Simulation summary

## PbPaCl6 [P-31c]
r2SCAN+rVV10 results
electron effective mass for density of states calculations: 5.5 m0
electron effective density of states (Nc) at 300 K: 3.3e+20 cm^-3
gap to the next-higher conduction band in the same spin channel: 0.00 eV
energy separation to the opposite-spin conduction band minimum: 0.38 eV
density of states effective mass of holes: 26 m0
effective density of states in the valence band at 300 K: 3.4e+21 cm^-3

## ilmenite-type MnVO3 [No. 2]
r2SCAN+U results
electron effective mass for density of states calculations: 13 m0
electron effective density of states (Nc) at 300 K: 1.2e+21 cm^-3
gap to the next-higher conduction band in the same spin channel: 0.01 eV
hole effective mass: 11 m0
density of states effective mass of holes: 14 m0
effective density of states in the valence band at 300 K: 1.3e+21 cm^-3

## LaAgTeSe [No. 166]
r2SCAN+rVV10 results
electron effective mass for density of states calculations: 0.75 m0
electron effective density of states (Nc) at 300 K: 1.6e+19 cm^-3
energy separation between the two lowest conduction bands: 0.53 eV
hole effective mass: 1.1 m0
density of states effective mass of holes: 3.0 m0
effective density of states in the valence band at 300 K: 1.3e+20 cm^-3

## Cs2UNp2S6 [No. 12]
r2SCAN+rVV10 results
electron effective mass for density of states calculations: 2.3 m0
electron effective density of states (Nc) at 300 K: 8.6e+19 cm^-3
gap to the next-higher conduction band in the same spin channel: 0.41 eV
energy separation to the opposite-spin conduction band minimum: 1.03 eV
hole effective mass: 1.6 m0
density of states effective mass of holes: 1.6 m0

## (CH6N3)(BF4) [R3m]
r2SCAN+rVV10 results
electron effective mass for density of states calculations: 3.0 m0
electron effective density of states (Nc) at 300 K: 1.3e+20 cm^-3
energy separation between the two lowest conduction bands: 2.12 eV
hole effective mass: 5.0 m0
density of states effective mass of holes: 11 m0
effective density of states in the valence band at 300 K: 9.3e+20 cm^-3

## Sr4Hf3ZrO12 [P-1]
r2SCAN results
electron effective mass for density of states calculations: 0.82 m0
electron effective density of states (Nc) at 300 K: 1.9e+19 cm^-3
energy separation between the two lowest conduction bands: 0.07 eV
hole effective mass: 4.0 m0
density of states effective mass of holes: 13 m0
effective density of states in the valence band at 300 K: 1.2e+21 cm^-3

## CaGa2MoO6 [C2/c]
r2SCAN+U results
electron effective mass for density of states calculations: 9.5 m0
electron effective density of states (Nc) at 300 K: 7.3e+20 cm^-3
gap to the next-higher conduction band in the same spin channel: 1.01 eV
hole effective mass: 5.1 m0
density of states effective mass of holes: 7.0 m0
effective density of states in the valence band at 300 K: 4.7e+20 cm^-3

## TlTi2(PO4)3 [No. 167]
r2SCAN results
electron effective mass for density of states calculations: 17 m0
electron effective density of states (Nc) at 300 K: 1.8e+21 cm^-3
energy separation between the two lowest conduction bands: 0.00 eV
hole effective mass: 2.4 m0
density of states effective mass of holes: 2.2 m0
effective density of states in the valence band at 300 K: 7.9e+19 cm^-3

## C18H14O3 [No. 2]
r2SCAN+rVV10 results
electron effective mass for density of states calculations: 3.6 m0
electron effective density of states (Nc) at 300 K: 1.7e+20 cm^-3
energy separation between the two lowest conduction bands: 0.44 eV
hole effective mass: 8.4 m0
density of states effective mass of holes: 6.9 m0
effective density of states in the valence band at 300 K: 4.5e+20 cm^-3

## triplite LiCu(SO4)F
r2SCAN results
electron effective mass for density of states calculations: 16 m0
electron effective density of states (Nc) at 300 K: 1.6e+21 cm^-3
gap to the next-higher conduction band in the same spin channel: 0.00 eV
hole effective mass: 43 m0
density of states effective mass of holes: 16 m0
effective density of states in the valence band at 300 K: 1.6e+21 cm^-3

## GdTa7O19 [No. 188]
r2SCAN results
electron effective mass for density of states calculations: 5.2 m0
electron effective density of states (Nc) at 300 K: 3e+20 cm^-3
gap to the next-higher conduction band in the same spin channel: 0.00 eV
energy separation to the opposite-spin conduction band minimum: 0.03 eV
hole effective mass: 9.7 m0
density of states effective mass of holes: 10 m0

## Cs2CeIn2As4 [C2/m]
r2SCAN+rVV10 results
electron effective mass for density of states calculations: 13 m0
electron effective density of states (Nc) at 300 K: 1.2e+21 cm^-3
energy separation between the two lowest conduction bands: 0.04 eV
hole effective mass: 1.3 m0
density of states effective mass of holes: 2.7 m0
effective density of states in the valence band at 300 K: 1.1e+20 cm^-3

## Fr2NaLuI6 [No. 225]
r2SCAN+rVV10 results
electron effective mass for density of states calculations: 4.0 m0
electron effective density of states (Nc) at 300 K: 2e+20 cm^-3
energy separation between the two lowest conduction bands: 0.00 eV
hole effective mass: 1.3 m0
density of states effective mass of holes: 5.3 m0
effective density of states in the valence band at 300 K: 3e+20 cm^-3

## Au3AsS3 [No. 161]
r2SCAN results
electron effective mass for density of states calculations: 0.68 m0
electron effective density of states (Nc) at 300 K: 1.4e+19 cm^-3
energy separation between the two lowest conduction bands: 0.47 eV
hole effective mass: 1.4 m0
density of states effective mass of holes: 1.2 m0
effective density of states in the valence band at 300 K: 3.5e+19 cm^-3

## K2PbTe3O12 [No. 166]
r2SCAN results
electron effective mass for density of states calculations: 0.36 m0
electron effective density of states (Nc) at 300 K: 5.3e+18 cm^-3
energy separation between the two lowest conduction bands: 3.38 eV
hole effective mass: 5.2 m0
density of states effective mass of holes: 15 m0
effective density of states in the valence band at 300 K: 1.4e+21 cm^-3

## C28H38Br2Cu2N2P2PtS2 [No. 2]
r2SCAN+rVV10 results
electron effective mass for density of states calculations: 3.4 m0
electron effective density of states (Nc) at 300 K: 1.6e+20 cm^-3
energy separation between the two lowest conduction bands: 0.43 eV
hole effective mass: 3.7 m0
density of states effective mass of holes: 5.3 m0
effective density of states in the valence band at 300 K: 3e+20 cm^-3

## CaAgF4 [I41/a]
r2SCAN results
electron effective mass for density of states calculations: 13 m0
electron effective density of states (Nc) at 300 K: 1.2e+21 cm^-3
gap to the next-higher conduction band in the same spin channel: 3.53 eV
hole effective mass: 25 m0
density of states effective mass of holes: 27 m0
effective density of states in the valence band at 300 K: 3.5e+21 cm^-3

## IF7 [Aea2]
r2SCAN+rVV10 results
electron effective mass for density of states calculations: 1.2 m0
electron effective density of states (Nc) at 300 K: 3.3e+19 cm^-3
energy separation between the two lowest conduction bands: 0.49 eV
hole effective mass: 17 m0
density of states effective mass of holes: 34 m0
effective density of states in the valence band at 300 K: 5.1e+21 cm^-3

## Cu2CdI3Br [No. 8]
r2SCAN+rVV10 results
electron effective mass for density of states calculations: 0.25 m0
electron effective density of states (Nc) at 300 K: 3.1e+18 cm^-3
energy separation between the two lowest conduction bands: 1.53 eV
hole effective mass: 1.5 m0
density of states effective mass of holes: 2.3 m0
effective density of states in the valence band at 300 K: 9e+19 cm^-3

## C17H13NO4 [No. 4]
r2SCAN+rVV10 results
electron effective mass for density of states calculations: 9.1 m0
electron effective density of states (Nc) at 300 K: 6.9e+20 cm^-3
energy separation between the two lowest conduction bands: 0.00 eV
hole effective mass: 15 m0
density of states effective mass of holes: 10 m0
effective density of states in the valence band at 300 K: 8e+20 cm^-3

## Cs2PbBr2F2 [No. 139]
r2SCAN+rVV10 results
electron effective mass for density of states calculations: 1.2 m0
electron effective density of states (Nc) at 300 K: 3.2e+19 cm^-3
energy separation between the two lowest conduction bands: 0.00 eV
hole effective mass: 1.0 m0
density of states effective mass of holes: 2.1 m0
effective density of states in the valence band at 300 K: 7.6e+19 cm^-3

## RbScP2S7 [No. 5]
r2SCAN+rVV10 results
electron effective mass for density of states calculations: 1.6 m0
electron effective density of states (Nc) at 300 K: 5.2e+19 cm^-3
energy separation between the two lowest conduction bands: 0.39 eV
hole effective mass: 2.2 m0
density of states effective mass of holes: 2.6 m0
effective density of states in the valence band at 300 K: 1.1e+20 cm^-3

## AgTcH2Cl8 [P-1]
r2SCAN+rVV10 results
electron effective mass for density of states calculations: 3.6 m0
electron effective density of states (Nc) at 300 K: 1.7e+20 cm^-3
gap to the next-higher conduction band in the same spin channel: 1.37 eV
hole effective mass: 4.0 m0
density of states effective mass of holes: 4.5 m0
effective density of states in the valence band at 300 K: 2.4e+20 cm^-3

## PaOSBr [No. 160]
r2SCAN+rVV10 results
electron effective mass for density of states calculations: 27 m0
electron effective density of states (Nc) at 300 K: 3.5e+21 cm^-3
energy separation between the two lowest conduction bands: 0.06 eV
hole effective mass: 1.6 m0
density of states effective mass of holes: 2.7 m0
effective density of states in the valence band at 300 K: 1.1e+20 cm^-3